Computed values

| Crystal | System | Theory | Remark | Result |
|---|---|---|---|---|
| an isolated pair of neutral Si and Os atoms | lowest electronic state found, positive if the Os end is positive | scalar-relativistic r²SCAN | - | dipole moment at a separation of 2 Å 0.84 D |
| lanthanum–thallium neutral-atom pair in isolation | lowest-lying state found, taken as positive with the positive pole at Tl | scalar-relativistic r²SCAN | - | dipole moment at a separation of 0.9 Å 0.52 D; dipole moment at a separation of 1 Å -1.41 D; dipole moment at a separation of 1.1 Å -2.75 D; dipole moment at a separation of 1.2 Å -4.30 D; dipole moment at a separation of 1.3 Å -5.54 D; dipole moment at a separation of 1.4 Å -6.44 D |
| gaseous Mo(OH)2 | name: dihydroxomolybdenum | ωB97M-V without VV10//ωB97X-D3(BJ) | - | permanent dipole moment (PDM) 2.03 D |
| gaseous WCl5(PH3) | - | PBE0-D3(BJ) | - | dipole moment of the molecule, μ 4.78 D; HOMO energy, E$_{HOMO}$ -6.71 eV; calculated HOMO–LUMO gap 2.44 eV; E$_{ZPE}$ 90.1 kJ/mol; S°_298 476 J/(mol K); harmonic vibrational frequency of the most intense IR band 353 cm⁻¹ |
| gaseous CuH(acac) | acac: acetylacetonate | ωB97X-D3(BJ) | - | electric dipole magnitude 3.43 D |
| gaseous PtS | name: platinum monosulfide | ωB97M-V without VV10//ωB97X-D3(BJ) | - | permanent dipole moment (PDM) 2.11 D |
| gaseous OsO2(SiH3O)(OH) | - | ωB97X-D3(BJ) | - | electric dipole magnitude 2.14 D |
| gaseous NbCl5 | - | PBE0-D3(BJ) | - | static dipole moment 0.01 D; HOMO eigenvalue -9.15 eV; calculated HOMO-LUMO gap 4.86 eV; ZPVE 17.7 kJ/mol; absolute entropy at 298 K and standard pressure 394 J/(mol K) |
| gaseous IrCl2(OH) | name: dichloro(hydroxo)iridium | ωB97M-V without VV10//ωB97X-D3(BJ) | a ground state's spin is unsure | permanent dipole moment (PDM) 2.00 D |
| gaseous Se(hmds)2 | hmds: bis(trimethylsilyl)amido | PBE0-D3(BJ) | - | dipole moment of the molecule, μ 0.34 D; HOMO energy, E$_{HOMO}$ -5.78 eV; calculated HOMO–LUMO gap 5.38 eV; E$_{ZPE}$ 1204.4 kJ/mol; S°_298 841 J/(mol K); harmonic vibrational frequency of the most intense IR band 867 cm⁻¹ |
| gaseous SeMe(hmds) | hmds: bis(trimethylsilyl)amido | PBE0-D3(BJ) | - | dipole moment of the molecule, μ 0.88 D; HOMO energy, E$_{HOMO}$ -6.17 eV; calculated HOMO–LUMO gap 5.87 eV; E$_{ZPE}$ 699.6 kJ/mol; S°_298 585 J/(mol K); harmonic vibrational frequency of the most intense IR band 988 cm⁻¹ |
| gaseous GaH3(SMe2) | - | PBE0-D3(BJ) | - | dipole moment of the molecule, μ 4.32 D; HOMO energy, E$_{HOMO}$ -7.64 eV; calculated HOMO–LUMO gap 7.25 eV; E$_{ZPE}$ 256.6 kJ/mol; S°_298 369 J/(mol K); harmonic vibrational frequency of the most intense IR band 1940 cm⁻¹ |
| gaseous Al(dmae)3 | dmae: 2-dimethylaminoethoxo | PBE0-D3(BJ) | - | dipole moment of the molecule, μ 0.68 D; HOMO energy, E$_{HOMO}$ -6.11 eV; calculated HOMO–LUMO gap 5.91 eV; E$_{ZPE}$ 1149.5 kJ/mol; S°_298 643 J/(mol K); harmonic vibrational frequency of the most intense IR band 1168 cm⁻¹ |
| gaseous MoClI3 | - | ωB97X-D3(BJ) | - | electric dipole magnitude 0.52 D |
| indium–tin neutral-atom pair in isolation | lowest-lying state found, taken as positive with the positive pole at Sn | scalar-relativistic r²SCAN | - | dipole moment at a separation of 2.4 Å -0.59 D |
| gaseous PO | name: phosphorus monoxide | ωB97M-V without VV10//ωB97X-D3(BJ) | - | permanent dipole moment (PDM) 2.10 D |
| gaseous NbF4(NH2) | - | PBE0-D3(BJ) | - | dipole moment of the molecule, μ 2.37 D; HOMO energy, E$_{HOMO}$ -8.98 eV; calculated HOMO–LUMO gap 5.97 eV; E$_{ZPE}$ 91.3 kJ/mol; S°_298 363 J/(mol K); harmonic vibrational frequency of the most intense IR band 720 cm⁻¹ |
| gaseous Zn(CH2tBu)Cl | - | PBE0-D3(BJ) | - | dipole moment of the molecule, μ 3.01 D; HOMO energy, E$_{HOMO}$ -7.96 eV; calculated HOMO–LUMO gap 7.32 eV; E$_{ZPE}$ 394.1 kJ/mol; S°_298 406 J/(mol K); harmonic vibrational frequency of the most intense IR band 3025 cm⁻¹ |
| bromine–cadmium neutral-atom pair in isolation | lowest-lying state found, taken as positive with the positive pole at Cd | scalar-relativistic r²SCAN | - | dipole moment at a separation of 0.7 Å -1.68 D; dipole moment at a separation of 0.8 Å -1.60 D; dipole moment at a separation of 0.9 Å -1.31 D; dipole moment at a separation of 1 Å -1.19 D; dipole moment at a separation of 1.1 Å -0.99 D; dipole moment at a separation of 1.2 Å -0.79 D |
| gaseous Ru(Me-amd)2(CO) | name: carbonylbis(N,N'-dimethylacetamidinato)ruthenium | ωB97M-V without VV10//ωB97X-D3(BJ) | - | permanent dipole moment (PDM) 2.51 D |
| gaseous SEt | - | PBE0-D3(BJ) | - | dipole moment of the molecule, μ 1.82 D; HOMO energy, E$_{HOMO}$ -6.60 eV; calculated HOMO–LUMO gap 2.87 eV; E$_{ZPE}$ 169.8 kJ/mol; S°_298 283 J/(mol K); harmonic vibrational frequency of the most intense IR band 3049 cm⁻¹ |
| gaseous RuO3 | - | ωB97X-D3(BJ) | - | electric dipole magnitude 0.00 D |
| gaseous SiH2(OH2) | name: aquadihydridosilicon | ωB97M-V without VV10//ωB97X-D3(BJ) | - | permanent dipole moment (PDM) 4.22 D |
| an isolated pair of neutral He and Cs atoms | lowest electronic state found, positive if the Cs end is positive | scalar-relativistic r²SCAN | - | dipole moment at a separation of 2.4 Å -1.51 D; dipole moment at a separation of 2.6 Å -1.65 D; dipole moment at a separation of 2.8 Å -1.67 D; dipole moment at a separation of 3 Å -1.61 D; dipole moment at a separation of 3.25 Å -1.48 D; dipole moment at a separation of 3.5 Å -1.30 D |
| gaseous Ti(CH2SiH2CH2SiH2N(CH3)2)(N(CH3)2)3 | - | ωB97X-D3(BJ) | - | electric dipole magnitude 1.88 D |
| zirconium–barium neutral-atom pair in isolation | lowest-lying state found, taken as positive with the positive pole at Ba | scalar-relativistic r²SCAN | - | dipole moment at a separation of 0.8 Å 1.66 D; dipole moment at a separation of 0.9 Å 3.20 D; dipole moment at a separation of 1 Å 3.69 D; dipole moment at a separation of 1.1 Å 3.04 D; dipole moment at a separation of 1.2 Å 1.90 D; dipole moment at a separation of 1.3 Å 0.76 D |
| gaseous GeCl2(OMe2) | - | PBE0-D3(BJ) | - | dipole moment of the molecule, μ 4.85 D; HOMO energy, E$_{HOMO}$ -7.34 eV; calculated HOMO–LUMO gap 6.20 eV; E$_{ZPE}$ 221.5 kJ/mol; S°_298 413 J/(mol K); harmonic vibrational frequency of the most intense IR band 343 cm⁻¹ |
| an isolated pair of neutral Ca and Hg atoms | lowest electronic state found, positive if the Hg end is positive | scalar-relativistic r²SCAN | - | dipole moment at a separation of 0.3 Å 2.84 D; dipole moment at a separation of 0.35 Å 2.74 D; dipole moment at a separation of 0.4 Å 1.34 D; dipole moment at a separation of 0.45 Å -1.81 D; dipole moment at a separation of 0.5 Å -1.95 D; dipole moment at a separation of 0.6 Å -4.21 D |
| gaseous SbH2Br | name: bromodihydridoantimony | ωB97M-V without VV10//ωB97X-D3(BJ) | - | permanent dipole moment (PDM) 2.24 D |
| gaseous MnI(CO) | name: carbonyliodomanganese | ωB97M-V without VV10//ωB97X-D3(BJ) | - | permanent dipole moment (PDM) 2.41 D |
| gaseous RuO3(OH)I | - | ωB97X-D3(BJ) | a species has a lower, rearranged form | electric dipole magnitude 1.04 D |
| gaseous CF3C≡CF | name: tetrafluoropropyne | ωB97M-V without VV10//ωB97X-D3(BJ) | - | permanent dipole moment (PDM) 1.79 D; isotropic static electronic polarizability 5.77 Å³ |